Computed values

Pca2_1 HfO2 (001) slab in vacuum (6 cation layers), polar axis along c, 1×2 supercell (52 Å²) with 2 OH⁻ adsorbed on the positive surface and 2 H⁺ on the negative surface, 2 In substituting for Hf and 1 oxygen vacancy, dopants in the outermost cation layer of the positive polar surface by LDA on r2SCAN+rVV10 geometries (remark: the same calculation in r2SCAN+rVV10 missed its lab check; includes a lasting rearrangement of the host) -> segregation energy from the film's middle (negative if favorable) -0.207 eV per In
gaseous NbI by ωB97M-V//PBE0-D3(BJ) -> spin multiplicity 2S+1 of the electronic ground state 5
an isolated pair of neutral Sc and Pt atoms, lowest electronic state found, head-on collision, by centre-of-mass energy by scalar-relativistic r2SCAN (remark: not checked against measurements) -> r_min at 300 eV 0.852 Å, r_min at 1000 eV 0.632 Å, r_min at 3000 eV 0.4497 Å
adatom of silicon on the (010)-oriented surface of CrB-type CaSi terminated by calcium atoms, unreconstructed, termination with the lowest surface energy by PBEsol + transition-state theory with r2SCAN vibrations (remark: the same calculation in r2SCAN missed its lab check on pure metals' adatoms) -> log10 D of the defect itself, not weighted by its concentration, in cm²/s at 300 °C across [001] -14.3, common logarithm of the surface mass-transport product δD (cm³/s) across [001] in stoichiometric material at 100 °C -35.3, common logarithm of the surface mass-transport product δD (cm³/s) across [001] in stoichiometric material at 300 °C -26.1, common logarithm of the surface mass-transport product δD (cm³/s) across [001] in stoichiometric material at 400 °C -23.6
4L WSe2 (AbA/BcB/CaC/AbA), site order bottom to top, uppercase = anion, E_ext = D/ε0 along +z (up), fixed ions by rev-vdW-DF2 (remark: not checked against measurements) -> α⊥/(ε_0A) (electronic polarizability normalized by area A, slope of potential step vs. field) 22.71 Å
gas-phase reaction TiCl2(NH2)2 → TiCl2(NH2) + NH2 by PBE0-D3(BJ) (remark: not checked against measurements) -> bond-breaking enthalpy at 298 K 326.0 kJ mol⁻¹, ΔS(298 K, 1 bar) for the reaction 159 J/(mol K)
β-Si3N4(0001) with 6.0 NH2 and 6.0 NH per nm², C atom (in C10H14IrO4; bonded to O and 2 C; one of 4 alike) of the adsorbed product of the step N-H* + Ir(acac)3 → N-Ir(acac)2* + Hacac, coverage 0.67 per nm² by HSE06 ΔSCF on r2SCAN+rVV10 geometries (remark: its lab check passed, but had no case like this; the product may have lower forms; less sure, as electrons probably drifted into a level that the hole pulls down) -> EB(C 1s) (adsorbate-free surface E_vac = 0, calibrated to one experimental line) 291.03 eV
O vacancy near the monoclinic-HfO2(001)/amorphous-SiO2 interface, in monoclinic HfO2, 3.5 Å from interface 2, at a 3-Hf coordinated site by HSE06 (remark: one site in one model) -> total spin magnetization in charge state +1 1 μB, shortest Hf-Hf distance across the vacancy in charge state +1 3.22 Å, highest Hirshfeld atomic spin density, on Hf, q = +1 0.29 μB
free-standing monolayer 1H-MoS2 with a 21.8°, S-S-bonded 5-7 tilt boundary and one adsorbed Na atom, relaxed adsorption geometry by r2SCAN+rVV10 (remark: the spin state depends on the k-mesh) -> Hirshfeld atomic spin moment, Na 0.00 μB, N↑ − N↓ 3 μB
Pca2_1 Hf0.5Zr0.5O2 (111) slab in vacuum (6 cation layers), polar c axis, layer-by-layer Hf/Zr ordering, no adsorbates by r2SCAN+rVV10 (remark: this method missed its lab check) -> Δd_1,2/d_bulk (cation layers counted from the positive-polarization face) 0.1 %, Δd_2,3/d_bulk (cation layers counted from the positive-polarization face) 0.5 %, Δd_3,4/d_bulk (cation layers counted from the positive-polarization face) 0.5 %, Δd_4,5/d_bulk (cation layers counted from the positive-polarization face) 0.3 %, Δd_5,6/d_bulk (cation layers counted from the positive-polarization face) 0.0 %
adsorbate-free Ru (0001) facet, surface Ru atom (bonded to H and 9 Ru, and to C of the adsorbate; 0.1 Å above the adsorbate-free surface's top heavy atom) beside reacted Hf(MeCp)2Me(OMe) (split into C13H17HfO (on Ru) and CH3 (on Ru)), θ = 0.63 nm⁻² by RPBE ΔSCF on r2SCAN+rVV10 geometries (remark: its lab check passed, but had no case like this; other products may be lower) -> binding energy Eb of the ruthenium 3d5/2 level with respect to the Fermi energy after calibration to one experimental line 279.68 eV, Ru 3d5/2 BE shift from the substrate signal -0.32 eV
Pb on B's site in free-standing monolayer h-BN by rev-vdW-DF2 (remark: depends on the cell's size; a lower bound, as the guest's own compounds aren't counted; not checked against measurements) -> formation energy of the neutral defect, B-rich, relative to face-centred cubic Pb 6.66 eV, formation energy of the neutral defect, N-rich, relative to face-centred cubic Pb 4.11 eV
gas-phase reaction WI → W + I by PBE0-D3(BJ) -> r(W-I), leaving ligand, reactant geometry 2.604 Å, total Wiberg-Mayer bond order to the leaving ligand 1.07, relaxed force constant of the breaking bond 179 N/m, Bader fragment charge of the leaving ligand before dissociation -0.46 e, vertical electronic dissociation energy (unrelaxed fragments) 301 kJ mol⁻¹
NiAl(110) with 1.1 fluorine atoms per square nanometre on the terrace, etch step *Ni + *F → NiF(g) (the Ni is an adatom, and takes F from the terrace), 0.92 nm² surface cell by RPBE//r2SCAN+rVV10 (remark: not checked against measurements; another form of the site takes a further ligand with no barrier) -> reaction energy excluding product desorption 0.21 eV, reaction energy to the adsorbed product in its most stable configuration found 0.01 eV
bare TiN(100), reaction [C5H4N]* + MoF6 → F* + [C5H4N]MoF5* at a full inhibitor layer of pyridine (bound by pyridine → C5H4N* + ½ H2; 4.5 per nm²), 1.78 nm² cell, gas at 10 Pa by transition-state theory on rev-vdW-DF2//r2SCAN+rVV10 (remark: not checked against measurements; each molecule is taken to wait as the bound ion; from a constrained structure, not a true saddle; its electronic state is in doubt; the adsorbed precursor is ionized, so this holds only at about one per cell; the top may be a constrained point on the way into the layer; with estimated vibrations) -> log10 of the rate constant from the adsorbed state in s⁻¹ at 400 °C -9.2
wurtzite-type Al0.67Sc0.33N with gallium substituted on 8.33% of the cation sites, (0001) film, 0% biaxial strain, one Al28Sc16Ga4N48 SQS, lowest-barrier unconstrained switching path found, 48 f.u. by HSE06 on r2SCAN+rVV10 geometries (remark: not checked against measurements) -> switching barrier Eb 63.9 meV per formula unit